Simulation summary

According to HSE06 hybrid DFT, Li4AgCl5 (I-4) has a calculated smallest direct band-gap energy E_g,dir of 5.45 eV.

At the r2SCAN0 level, Cs₂MgF₄ (#139) shows a V/N of 18.1 Å³ per atom.

At the r2SCAN+rVV10 level, KMo₂AsTe (#187) shows a net spin moment of 0.00 Bohr magnetons per atom.

At the r2SCAN meta-GGA level, Tl₂CrF₆ (#164) shows a V/N of 15.7 Å³ per atom.

At the DFT (PBE) level, YCuGe (#186) shows a ρ of 6.49 g/cc, an energy above the lowest-energy combination of other phases of -54 meV per atom, a cohesive energy of 4.52 eV atom⁻¹ and an electronic DOS g(E_F) of 0.21 per eV per atom.

At the HSE06 hybrid DFT level, LiCuO (I4/mmm) shows a calculated smallest direct band-gap energy E_g,dir of 2.97 eV.

At the r2SCAN meta-GGA level, YMn4Th3N8 (P4/mmm) shows a ρ of 9.05 g/cc, an energy above the lowest-energy combination of other phases of 9 meV per atom, a cohesive energy of 5.95 eV atom⁻¹ and an electronic DOS g(E_F) of 0.13 per eV per atom.

At the r2SCAN meta-GGA level, NbCoCuAl4 (P4/mmm) shows a ρ of 5.25 g/cc, an energy above the lowest-energy combination of other phases of 34 meV per atom, a cohesive energy of 4.61 eV atom⁻¹ and an electronic DOS g(E_F) of 0.28 per eV per atom.